crystal & space group & system & functional & remark & result \\
\hline
the reaction NbF5* → NbF4* + F* on Si-terminated NbSi2(10-12) precovered with 6.5 CH3 per nm² & - & 1.53 nm² cell & optB88-vdW//rev-vdW-DF2 & the same calculation in rev-vdW-DF2 missed its lab check on clean surfaces' barriers; the surface itself rearranges; the layer rearranges into a higher form than its reference, and a lower one may exist; may include a further rebuilding of the surface; only an estimate, as no saddle converged & TS energy vs. gas-phase reactant 0.36 eV \\
diamond (carbon) & - & substitutional Pt dopant, charge +1, spin 1/2, about C3v symmetry, nucleus: C with 4 C at 1.49 to 1.56 Å, 4.35 Å from the atom with the most spin, mean of 3 alike & r²SCAN on HSE06 geometries & in a test radical the isotropic part was over 25% off the all-electron value & A$_{iso}$(¹³C) 9.23 MHz; dipolar part of the ¹³C hyperfine interaction, (A∥ − A$_{iso}$)/2 1.75 MHz \\
4H-carborundum & - & pair made of an interstitial F atom and an Al-on-Si substitution, at a hexagonal (h) Si lattice site, total spin moment 1 μB in the -1 charge state and 0 μB in the -2 charge state & HISS & one charge is never the lowest (negative U); the pair isn't bound at some charges; such barriers missed their lab check, and real ones can be far lower & height of the crossing point above the initial-state minimum in the configuration coordinate diagram, electron capture at q = -1 0.14 eV; Marcus electron-capture barrier, q = -1 0.31 eV; Marcus hole-capture barrier, q = -2 0.03 eV \\
SiO$_{2}$ in the α-cristobalite phase with 4.9 F atoms per nm² on its (101) facet & - & one impact of a neutral 50 eV Ar atom, θ = 0°, impact point 0.1 Å from the uppermost Si atom, impact parameter 0.72 Å to an F at +1.3 Å and 0.10 Å to an Si at −0.1 Å relative to the top, T$_{s}$ = 0 K, depth positive below the highest host atom, negative above & r²SCAN molecular dynamics & one trajectory, not a mean & kinetic energy of the substrate at t = 209.9 fs 16.13 eV \\
baddeleyite (zirconium(IV) oxide) & - & pair made of a Ti-on-Zr substitution and a N-on-O substitution, charge 0, spin 1/2, on the O site with 3 Zr at a mean 2.09 Å, about C1 symmetry, nucleus: O with 1 Ti at 1.86 Å and 2 Zr at 2.15 to 2.22 Å, 2.66 Å from the atom with the most spin & r²SCAN on HSE06 geometries & this charge is never the stable one & nuclear quadrupole coupling constant of ¹⁷O -1.24 MHz; ∫(ρ↑ − ρ↓) dV over the atom's Voronoi cell 0.063 electrons \\
monoclinic hafnium(IV) oxide & P2$_{1}$/c, monoclinic & pair made of a Sn-on-Hf substitution and a S-on-O substitution, +2 charge state, on the oxygen site with 3 hafnium neighbors between 2.04 and 2.14 Å & DFT (r2SCAN) & - & Bader charge on a single O atom at 4.1 Å from the defect centre -1.28 e; Bader charge on a single O atom at 4.5 Å from the defect centre -1.33 e \\
wurtzite GaN co-doped with Ca (16.7% of cation sites) and Ti (16.7% of cation sites) & - & (0001) film, +2% biaxial strain, one Ga$_{32}$Ca$_{8}$Ti$_{8}$N$_{48}$ SQS, lowest-barrier unconstrained switching path found, 48 f.u. & DFT-PBEsol & not checked against measurements & energy barrier to polarisation reversal, ΔE$_{b}$ 69.1 meV per formula unit \\
dimerized Si(100) (2×1) with a monolayer of F, one on each dimer atom & - & N atom (in C8H24N4Ta; bonded to 2 C and Ta; N-C 1.45 Å, N-Ta 2.00 Å; one of 2 alike) of reacted Ta(NMe2)5 (split into C8H24FN4Ta (with F from the slab, with no bond to the surface) and C2H6N (on Si)), surface coverage 0.85 nm⁻² & PBEsol ΔSCF on r²SCAN+rVV10 geometries & not checked against measurements; other products may be lower & core-level N 1s binding-energy shift relative to N bonded to 2 C and Ta in gaseous Ta(NMe2)5, a mean over 5 such atoms 0.75 eV \\
intermediate complex in the ligand exchange HfCl$_{4}$ + BBr$_{3}$ → HfBrCl$_{3}$ + BBr$_{2}$Cl in the gas phase & - & on the singlet surface, new bonds made with the old ones still present & PBE0-D3(BJ)//ωB97X-D3(BJ) & not checked against measurements & ΔH_298 with respect to the isolated reactants -24.7 kJ mol⁻¹ \\
β-Si$_{3}$N$_{4}$(0001) with NH$_{2}$ and NH coverages of 6.0 and 6.0 nm⁻² & - & band of the symmetric C-H stretch of CH3 bonded to C (one mode per cell) at the reacting site after the step N-H* + Ru(EtCp)(dmpd) → N-Ru(EtCp)* + Hdmpd (dmpd = 2,4-dimethylpentadienyl), cell area 1.5 nm² & rev-vdW-DF2 & not checked against measurements; the product may have lower forms & IR intensity per cell with the field normal to the surface 0.1 km/mol \\
polar o-ZrO$_{2}$ with 6.25% of the cations replaced by Sn & - & single-domain (001) epitaxial film at -2% in-plane biaxial strain, single Zr$_{30}$Sn$_{2}$O$_{64}$ SQS, 1 ∥ long axis, 3 ∥ polarization defined relative to the fluorite phase & DFT (LDA) & not checked against measurements & stiffness coefficient C11 452 GPa; stiffness coefficient C22 395 GPa; stiffness coefficient C33 405 GPa; stiffness coefficient C23 151 GPa; stiffness coefficient C13 146 GPa; stiffness coefficient C12 208 GPa \\
monoclinic gallium sesquioxide & - & pair made of a vacant Ga site and a Hf-on-Ga substitution, charge 0, spin 1, on the Ga site with 4 O at a mean 1.84 Å and the Ga site with 4 O at a mean 1.84 Å, about C2h symmetry, nucleus: Ga with 6 O at 1.92 to 2.08 Å, 1.98 Å from the atom with the most spin, mean of 4 alike & PBEsol on HSE06 geometries & the isotropic part lacks core polarization & ⁶⁹Ga isotropic hyperfine coupling -46.7 MHz; ⁶⁹Ga anisotropic hyperfine parameter b (A∥ = a + 2b) -0.17 MHz \\
Mo((CH3)3CN)2(N(CH3)2)2 adsorbed on Mo(321) precovered with 9.0 NH per nm² & - & 1.67 nm² cell & r²SCAN+rVV10//rev-vdW-DF2 & the same calculation in rev-vdW-DF2 missed its lab check on clean surfaces; the layer rearranges into a higher form than its reference, and a lower one may exist; it may split as it lands; the search may have missed a lower arrangement of the layer & energy of adsorption (negative = exothermic) -2.49 eV \\
polar orthorhombic (Pca21) Hf0.5Zr0.5O2 with N on 3.12% of the anion sites and F on 3.12% of the anion sites & - & stress-free, one quasi-random Hf16Zr16O60N2F2 cell & r²SCAN+rVV10 & - & mean Born effective charge on Hf atoms 5.23 e; mean Born effective charge on Zr atoms 5.28 e; mean Born effective charge on O atoms -2.64 e; mean Born effective charge on N atoms -3.20 e; mean Born effective charge on F atoms -1.59 e \\
short-circuited Mo(110)/Pca2_1-ZrO$_{2}$(001)/Mo(110) heterostructure & - & 8 cation planes thick, bcc Mo strained to fit the film, abrupt single-domain model, polarization counted from cubic fluorite, with 1/2 O removed for each outermost cation at its top interface, polarized toward the top interface & TASK on r²SCAN+rVV10 geometries & not checked against measurements & ΔΦ$_{Bn}$ (top interface, vs. stoichiometric interface) -0.41 eV \\
breaking of the Ti-O bond in a cluster model of TiO$_{2}$, Ti(OH)$_{3}$-OTi(OH)$_{3}$, by HF with H$_{3}$O⁺ participation in the aqueous phase & - & 3 additional explicit water molecules, 1 M pre-associated etchant, alternative to the lowest pathway found, incoming group binds to the metal first & ωB97M-V/C-PCM//B3LYP-D4 & this method missed its lab check; the metal has fewer neighbors than in many solids, so may react far more easily than its film; the metal may hold too few waters; ωB97M-V's barriers on metals are below measured ones; forms with a further bridge, which can be much lower, were left out & largest free energy barrier at 25 °C measured from the reactants or any preceding minimum 71.8 kJ mol⁻¹ \\
O at a subsurface interstitial site of Si-terminated PtSi(011) & - & cell axes ordered b < a < c, 5.1 atoms/nm² of O (4 per cell), weakest-bound adatom at its most stable site with depth 2.37–4.73 Å, remaining adatoms on the surface & RPBE on rescaled rev-vdW-DF2 geometries & the same calculation in rev-vdW-DF2 missed its lab check on pure metals; the layer reconstructs the surface, and other reconstructions may be lower; a host atom moved far off its site & energy relative to adsorbed O 3.02 eV \\
wurtzite GaN & P63mc & Ge on Ga's site next to interstitial F, charge +1, spin 1/2, about C1 symmetry, nucleus: F with 1 Ga at 1.87 Å, part of the defect, 2.15 Å from the atom with the most spin & hybrid DFT (HSE06) & this charge is never the stable one; in a test radical the isotropic part was over 25% off the all-electron value & isotropic ¹⁹F hyperfine coupling constant 325 MHz; anisotropic hf coupling A$_{aniso}$ of ¹⁹F (A∥ = A$_{iso}$ + 2A_aniso) 132 MHz \\
adsorbed SiH$_{3}$SiH$_{2}$ on Si-terminated TaSi$_{2}$(10-12) carrying 6.5 pre-adsorbed I per nm² & - & surface cell area 1.53 nm² & optB88-vdW//rev-vdW-DF2 & the same calculation in rev-vdW-DF2 missed its lab check on clean surfaces; the surface itself rearranges; an adsorbed state may be short-lived; the search may have missed a lower arrangement of the layer; the clean surface was searched harder than the layer & shift in adsorption energy vs. the clean surface (positive if weaker) 1.75 eV \\
a-Zr$_{2}$Al$_{2}$O$_{7}$ & - & one Ne atom & transition-state theory on r²SCAN on r²SCAN+rVV10 geometries & not checked against measurements; a learned potential made the glass; uncertain by an order of magnitude or more; a real film may be far more permeable; in some cells counted from a lower form of the glass & log10 P (P in mol m⁻¹ s⁻¹ Pa⁻¹, dilute gas, 25 °C, median of 5 cells) -65.1; log10 P (P in mol m⁻¹ s⁻¹ Pa⁻¹, dilute gas, 200 °C, median of 5 cells) -46.3; log10 P (P in mol m⁻¹ s⁻¹ Pa⁻¹, dilute gas, 400 °C, median of 5 cells) -36.7 \\
TS geometry for migration of atomic oxygen into Pt(111) & - & θ_O = 14.8 nm⁻² (7 atoms/cell), least-bound adatom between its lowest on-surface minimum and its lowest subsurface minimum at depth ≤ 2.15 Å, rest of the adlayer still adsorbed & rev-vdW-DF2 & the saddle leads to a state with a displaced host atom & O height above the topmost atoms of the clean surface 0.14 Å; shortest d(O–Pt) 1.98 Å; nearest-neighbor O–O distance between this atom and the rest of the layer 2.45 Å; net Bader charge of O -0.74 e \\
2×1-reconstructed Ge(100) with each dimer atom terminated by one H & - & reaction Ge-H* + MgCp2 → Ge-Mg(C5H5)* + CpH (ligand exchange on a hydrogen-ended surface), 1.28 nm² surface cell & r²SCAN+rVV10 & - & d_Mg-Ge (new bond, final state) 2.56 Å \\
amorphous Ga-Zn oxide (Ga:Zn = 1:5) & - & Zn atom (bonded to 3 O; to 4 O without the defect; 2.27 Å from the defect) at an O vacancy (charge +2; the missing O was bonded to 4 Zn; nearest metals Zn at 2.3 Å, Zn at 2.4 Å, Zn at 2.6 Å, Zn at 3.3 Å and Zn at 3.4 Å) & DFT (r2SCAN) & not checked against measurements; a learned potential made the glass; without the cell's charged background, about 0.2 eV higher per unit of positive charge; with the core hole its sign may differ & initial-state Zn 1s binding energy relative to the average for zinc in the defect-free film 0.81 eV; initial-state Zn 1s core-level shift (CLS) from the same atom's binding energy in the pristine structure 1.03 eV \\
amorphous Ta2O5 with 4.7 OH per nm² & - & N atom (in C4H13N2OTi; bonded to 2 C and Ti, and to Ta of the surface) of the adsorbed product of the step O-Ti(NMe2)3* + H2O → O-Ti(NMe2)2(OH)* + HNMe2 (earlier: Ti(NMe2)4 binds at O-H and loses NMe2 as HNMe2), coverage 0.79 per nm² & r²SCAN+rVV10 & one small patch, and a learned potential made the glass; the surface is metastable, as it has a lower form; the product may have lower forms & minimum bond distance r$_{min}$(N–C) 1.47 Å; largest bond length d(N–C) 1.48 Å; nitrogen–titanium bond length 2.15 Å; nitrogen–tantalum bond distance to the surface 2.26 Å; height relative to the topmost heavy atom of the surface before adsorption -1.7 Å \\
reaction SiH(SiH$_{3}$)$_{2}$-SiH$_{3}$ + F⁻ (Si-Si cleavage, aqueous, Si cluster model) & - & 3 extra explicit H2O, [etchant] = 1 M, associative pathway & ωB97M-V/C-PCM//B3LYP-D4 & this method missed its lab check; the change with temperature is unreliable & log₁₀(k$_{TST}$/s⁻¹) per bond (80 °C, [etchant] = 1 M) -3.9 \\
niobium trialuminide (NbAl$_{3}$) & I4/mmm, tetragonal & Be-on-Al substitution, lowest-energy inequivalent site & RPBE on r²SCAN geometries & not checked against measurements & defect formation energy of dissolved Be, chemical potentials fixed by bulk Be and bulk Al 0.66 eV \\
alpha-Al2O3 & R-3c & C on Al's site next to Ga on Al's site, charge +3, spin 1, about C1 symmetry, nucleus: Al with 6 O at 1.82 to 1.99 Å, 1.88 Å from the atom with the most spin & hybrid DFT (HSE06) & - & aluminum-27 nuclear quadrupole coupling eQV_zz/h -2.55 MHz; η$_{Q}$ 0.51; ∫(ρ↑ − ρ↓) dV over the atom's Voronoi cell -0.009 electrons; s contribution to the site's PAW-sphere spin magnetisation -0.003 electrons; p-orbital spin population in the atom's PAW sphere -0.005 electrons; atomic d spin population ρ$_{d}$ (PAW sphere) -0.002 electrons \\
pristine Ru(0001) & - & O atom (bonded to C and Hf, and to Ru of the surface) of intact adsorbed Hf(MeCp)2Me(OMe), surface coverage 0.63 nm⁻² & r²SCAN on r²SCAN+rVV10 geometries & partly dissociated, with a bond stretched by over 18%; at best metastable, as a reacted form is lower & Bader atomic charge q(O) in the electronic ground state -1.18 e; O Bader charge (core-hole state, incl. hole charge) -0.74 e; extra electrons in the adsorbate's Bader volumes with the core hole relative to the ground state (overestimate of charge transfer) 0.63 \\
a 4-atom Ni cluster on bare rutile TiO2(110) & - & lowest form found, unreacted with the surface & r²SCAN+rVV10 & this method missed its lab check; depends on the slab's thickness & binding energy per atom relative to isolated adatoms (positive = bound) 0.56 eV; energy to remove one atom from the cluster as an isolated adatom 0.79 eV; energy per metal atom referenced to the bulk phase of the metal 1.65 eV; mean adsorption energy per atom relative to free atoms (positive = exothermic) 3.20 eV; fragmentation energy, N → 2 + 2 atoms, both fragments adsorbed 0.88 eV \\
5-layer stack of InSe in AbbA BccB CaaC BccB AbbA stacking & - & sites labeled bottom to top, uppercase for anions and lowercase for cations & rev-vdW-DF2 with spin-orbit coupling & not checked against measurements & E$_{CBM}$(Γ) − E$_{vac}$ (top side) -5.058 eV; layer 1 character of the conduction-band minimum (bottom layer = 1) 17 %; layer 2 character of the conduction-band minimum (bottom layer = 1) 21 %; layer 3 character of the conduction-band minimum (bottom layer = 1) 24 %; layer 4 character of the conduction-band minimum (bottom layer = 1) 21 %; layer 5 character of the conduction-band minimum (bottom layer = 1) 17 % \\
gallium monoarsenide (GaAs) & - & pair made of a vacant As site and a B-on-Ga substitution, spin state with total moment 0 μB for defect charge +3 and 1 μB for defect charge +2 & DD-r²SCAN & one charge is never the lowest (negative U); such barriers missed their lab check, and real ones can be far lower & classical h⁺ capture barrier (CCD curve crossing, q$_{initial}$ = +2) 0.01 eV \\
zircon-type hafnium(IV) silicate & - & Ti-on-Hf substitution, charge +1, spin 1/2, about C1 symmetry, nucleus: Ti with 7 O at 1.93 to 2.23 Å, part of the defect, 2.82 Å from the atom with the most spin & DD-PBE0 on HSE06 geometries & not checked against measurements & nuclear quadrupole coupling constant C$_{Q}$ of ⁴⁷Ti 31.0 MHz \\